Computed values

We ran r²SCAN on AuAlS2 (Cc) and found that its average Bader volume of Au is 24.4 Å3, its average Bader volume of Al is 5.2 Å3 and its average Bader volume of S is 28.8 Å3.
We ran r²SCAN+rVV10 on K3LaNp2Te6 (C2/m) and found that its E_above_hull is 0.0 meV/atom, its E_coh per atom is 4.19 eV atom⁻¹ and its D_calc is 5.54 g/cm³.
We ran r²SCAN on Y3PdN (Cmcm) and found that its Y–N nearest-neighbor distance is 2.44 Å and its Y–Pd nearest-neighbor distance is 2.95 Å.
We ran r²SCAN on Ni13Ir3 (Amm2) and found that its magnetization is 0.77 T and its P(E_F) is -56 %.
When BaMg2AgAu (I4mm) is calculated with r²SCAN, the reflectance at 450 nm is 71 %, the reflectance at 550 nm is 69 %, the reflectance at 633 nm is 71 % and the reflectance at 650 nm is 72 %.
We ran HSE on β-Li2SO4 and found that its calculated E_g (direct) is 8.17 eV and its calculated band-gap energy (incl. SOC) is 8.14 eV.
When PtGaGe (F-43m) is calculated with r²SCAN, the absorption cross section per unit volume of a small sphere in water from 400 to 700 nm is 18 μm²/μm³ and the absorption cross section per unit volume of a small sphere in water from 700 to 1350 nm is 5.6 μm²/μm³.
We ran r²SCAN on Tl4SrU3O12 (Im-3m) and found that its electron effective mass m_n* (density of states) is 7.6 m₀, its N_C (300 K) is 5.3e+20 cm^-3, its spacing of the two lowest CBs is 0.00 eV, its effective mass of a hole (m*_h) is 1.1 m₀, its hole density-of-states effective mass is 2.3 m₀ and its 300 K effective density of valence-band states N_V is 8.8e+19 cm^-3.
We ran r²SCAN on PtAuF6 (P-1) and found that its bulk-to-shear modulus ratio is 3.03, its longitudinal wave velocity is 2.64 km s⁻¹, its shear wave velocity is 1.26 km s⁻¹, its mean acoustic wave velocity is 1.42 km s⁻¹, its Debye temperature θ_D is 176 K and its glass limit of κ_lat is 0.50 W m⁻¹ K⁻¹.
When BiFeSe (P21/c) is calculated with r²SCAN, the net magnetic moment μ is 0.00 Bohr magnetons per atom.
We ran r²SCAN on Na5Ca2Al(PO4)4 (Cc) and found that its average Bader charge of Na is 0.90 e, its average Bader charge of Ca is 1.66 e, its average Bader charge of Al is 2.58 e, its average Bader charge of P is 3.87 e and its average Bader charge of O is -1.62 e.
When Sc5ZrPt6 (Immm) is calculated with r²SCAN, the CIELAB lightness L* is 77, the CIE 1976 a* coordinate is -6, the CIELAB b* (+ yellow, − blue) is 46 and the colour coordinate C* (CIELAB) is 47.
We ran r²SCAN+U+rVV10 on C10H26Cu3N4O20 (P-1) and found that its heat of formation is -0.82 eV atom⁻¹.
When VCuGa (I4mm) is calculated with r²SCAN, the d ln M/d ln V is 2.20 and the bulk modulus is 133 GPa.
We ran r²SCAN on Gd3IO8 (Cmcm) and found that its O 2p orbital occupancy per atom is 4.9 and its O 2p-band center vs. VBM (occupied states) is -2.14 eV.
We ran r²SCAN on SrGa2Al6 (P4/mmm) and found that its average Bader charge of Sr is 1.32 e, its average Bader charge of Ga is -1.56 e and its average Bader charge of Al is 0.30 e.